Al₃Co₂ (#164); GGA-PBEsol; density of states within about 0.4 eV of the Fermi level: 0.739 states/eV per atom
CuPtZr₄ (#123); rVV10; density of states within about 0.4 eV of the Fermi level: 0.730 states/eV per atom
CNb₂ (#164), Si-on-C substitution (Si_C), 1-in-9 replacement; BEEF-vdW; density of states within about 0.4 eV of the Fermi level: 0.549 states/eV per atom
In₄Sn₅ (#139), neutral missing Sn atom (V_Sn) (next to 8 In and 4 Sn), 27-atom host supercell; GGA-PBEsol; density of states within about 0.4 eV of the Fermi level: 0.483 states/eV per atom
Zr4Ta2C5 (C2/m), Ge substituting for C (site 2 of 3), 1 in 15; r²SCAN+SOC; density of states within about 0.4 eV of the Fermi level: 0.287 states/eV per atom
Ca₆MoO₈ (#139), In-on-Ca substitution (In_Ca), 1-in-12 replacement; GGA-PBEsol; density of states within about 0.4 eV of the Fermi level: 0.245 states/eV per atom; spin polarisation near the Fermi level: 78.33 %; net spin moment of the cell: 3.8 μB; largest spin moment on one atom: 1.314 μB
Ag₂Cu₆NiRh₃ (#107); r²SCAN; density of states within about 0.4 eV of the Fermi level: 0.794 states/eV per atom; spin polarisation near the Fermi level: -44.94 %; largest spin moment on one atom: 0.798 μB; energy of mixing from Rh2AgCu3 and Ni2AgCu3 in the P4/mmm structure: -0.244 meV/atom
In₇Sn₅ (#25), Al-on-Sn substitution (Al_Sn) (next to 6 In and 6 Sn), 10% Al doping; DFT-LDA (remark: doubtful); density of states within about 0.4 eV of the Fermi level: 0.431 states/eV per atom